Calculated properties

Al₃AuY₃Zn₂ in P6̄2m was studied in BEEF-vdW, where its formation energy equals -0.56 eV per atom.